Simulation summary

[optB88-vdW] orthorhombic intermetallic AgCu2Sn (Amm2), -0.75% biaxial strain in the (100) plane: density of states within about 0.2 eV of the Fermi energy = 0.275 states/eV per atom, total energy per atom referenced to zero strain = 1.432 meV/atom, mean biaxial stress (tension positive) = -0.836 GPa